DFT results

Task: estimate the r2SCAN meta-GGA result for VPt (Pmma).
Answer: states at the Fermi level per eV per atom of its element (V 3d) 0.96 and states at the Fermi level per eV per atom of its element (Pt 5d) 0.20

Task: estimate the r2SCAN+rVV10 result for Li₃Pb₂NpSe₆ (C2/m).
Answer: states at the Fermi level per eV per atom of its element (Pb 6s) 0.27, states at the Fermi level per eV per atom of its element (Pb 6p) 0.040, states at the Fermi level per eV per atom of its element (Np 6d) 0.13, states at the Fermi level per eV per atom of its element (Np 5f) 0.48 and states at the Fermi level per eV per atom of its element (Se 4p) 0.39

Task: estimate the r2SCAN meta-GGA result for YMnAl₅ (P4/mmm).
Answer: states at the Fermi level per eV per atom of its element (Y 4d) 0.46, states at the Fermi level per eV per atom of its element (Mn 3d) 0.99 and states at the Fermi level per eV per atom of its element (Al 3p) 0.26

Q: What does r2SCAN meta-GGA give for Heusler Ru₂VGa?
A: The states at the Fermi level per eV per atom of its element (Ru 4d) is 0.085, the states at the Fermi level per eV per atom of its element (V 3d) is 0.33, the states at the Fermi level per eV per atom of its element (Ga 4s) is 0.001 and the states at the Fermi level per eV per atom of its element (Ga 4p) is 0.019.

Task: estimate the r2SCAN meta-GGA result for Ti₆OS₂ (C2/m).
Answer: states at the Fermi level per eV per atom of its element (Ti 3d) 0.61, states at the Fermi level per eV per atom of its element (O 2p) 0.039 and states at the Fermi level per eV per atom of its element (S 3p) 0.039

Q: What does r2SCAN meta-GGA give for SrAu4Al (Cmcm)?
A: The states at the Fermi level per eV per atom of its element (Sr 4d) is 0.32, the states at the Fermi level per eV per atom of its element (Au 5d) is 0.069 and the states at the Fermi level per eV per atom of its element (Al 3p) is 0.45.

Task: estimate the r2SCAN meta-GGA result for Sc8C3O3N (R-3m).
Answer: states at the Fermi level per eV per atom of its element (Sc 3d) 0.32, states at the Fermi level per eV per atom of its element (C 2p) 0.047, states at the Fermi level per eV per atom of its element (O 2p) 0.025 and states at the Fermi level per eV per atom of its element (N 2p) 0.005

Q: What does r2SCAN meta-GGA give for Er₂Fe₂Si₂C (C2/m)?
A: The states at the Fermi level per eV per atom of its element (Er 5d) is 0.32, the states at the Fermi level per eV per atom of its element (Fe 3d) is 0.57, the states at the Fermi level per eV per atom of its element (Si 3p) is 0.14 and the states at the Fermi level per eV per atom of its element (C 2p) is 0.094.